Calculated properties

We ran r2SCAN+rVV10 on CuAu-I ordered In0.5Ga0.5As in No. 115 and found that its theoretical band gap is 0.3 eV. Experimentally, In0.5Ga0.5As (alloy, F-43m) has a band gap of 0.75 eV. When Fe1 Ga1 O5 Sr2 in No. 69 is calculated with PBE+U, the volume is 14 Å³ per atom. We ran DFT-PBEsol on AgLiCaS2 in I-4m2 (remark: without LO-TO splitting) and found that its highest zone-center phonon is 388 cm⁻¹. When Mo3 N2 in No. 160 is calculated with PET-OMat-S (machine-learned potential) (remark: without LO-TO splitting), the highest zone-center phonon is 563 cm⁻¹.